Calculated properties

ZnCoP2S6 in P21, (130) surface by r2SCAN+rVV10 → surface energy 0.36 J/m2
Pd13Tl2 in Fmmm, (001) surface by r2SCAN meta-GGA → adsorption energy of whole H2O in r2SCAN -0.40 eV
Sc₃RbO₅ in Cmcm, no. 63 by r2SCAN meta-GGA → volume 14.8 Å³/atom
RhBiTeO₆ in P-31c, no. 163 by r2SCAN meta-GGA → bulk modulus 154 GPa
orthorhombic CBTi by r2SCAN meta-GGA → shear modulus 59 GPa, Young's modulus 146 GPa
ThCuCsSe₃ in Cmcm, no. 63 by r2SCAN meta-GGA → shear modulus 18 GPa, Young's modulus 44 GPa
Ti5HgPbB8 in P3m1 by r2SCAN meta-GGA → volume 11.1 Å³/atom
KC₆ in P6₃/mmc, no. 194 by r2SCAN meta-GGA → magnetic moment 0.00 μB/atom